With r²SCAN with HSE06's shift, we obtain for amorphous 60.1SnO$_{2}$-25.2Ga$_{2}$O$_{3}$-14.7In$_{2}$O$_{3}$ (mol%) (remark: a learned potential made the glass) an index of refraction at 633 nm of 2.035.